Computed values

* tetragonal FeCo4Ni4 in I4/mmm: DFT-r2SCAN shear modulus 83.4 GPa, tensile modulus 222 GPa, Poisson's ratio (μ) 0.33, ρ 9.05 g cm⁻³, hydrostatic bulk modulus 216 GPa, universal anisotropic index 2.5
* triclinic C7H6O4 in P-1: r2SCAN+rVV10 electron effective mass 2.70 mₑ
* tetragonal ScTi4Pt5 in P4/mmm: DFT-r2SCAN largest spin magnetic moment in an atom-centered sphere 0.61 μB
* orthorhombic Y2GaSi3 in Imm2: DFT-r2SCAN unscreened Drude plasma frequency ħω_p 4.57 eV, minimum Drude plasma frequency over polarization directions 3.96 eV, first (lowest) plasmon energy 15.42 eV, plasmonic figure of merit −ε′/ε″ at 633 nm 0.10, total solar absorptance of an opaque surface 40 %, VLT (10 nm film) 24 %
* orthorhombic LaYNiCu in Amm2: DFT-r2SCAN ρλ along the worst axis 18.2 ×10⁻¹⁶ Ω m²
* RbLiTlI3 in P21/m: r2SCAN+rVV10 n(Rb 4p) per atom summed over filled states 6.0, centroid of the occupied Rb 4p PDOS (E_VBM = 0) -10.34 eV, n(Tl 6s) per atom summed over filled states 2.0, centroid of the occupied Tl 6s PDOS (E_VBM = 0) -3.90 eV, n(Tl 6p) per atom summed over filled states 1.0, n(I 5p) per atom summed over filled states 5.5
* orthorhombic YPt2Ge in Pnma: DFT-r2SCAN unscreened Drude plasma frequency ħω_p 2.70 eV, minimum Drude plasma frequency over polarization directions 2.12 eV, first (lowest) plasmon energy 13.91 eV, total solar absorptance of an opaque surface 48 %, VLT (10 nm film) 22 %, width of the hyperbolic frequency range 0.00 eV
* CeRh in Cmcm: DFT-r2SCAN enthalpy of formation -0.79 eV/atom
* monoclinic CaLaBiFeO6 in Pc: DFT-HSE06 calculated minimum direct band gap 1.29 eV
* orthorhombic V3WMo8 in Immm: DFT-r2SCAN Re(ε) at 633 nm 0.26, dielectric loss factor ε″ at 633 nm wavelength 27
* tetragonal CuIn5 in I4/mcm: DFT-r2SCAN atomic volume 23.3 Å³/atom
* triclinic C4H16N2O10 in P-1: r2SCAN+rVV10 E_above_hull 358 meV atom⁻¹, cohesive energy E_c 3.93 eV/atom, ρ 1.68 g cm⁻³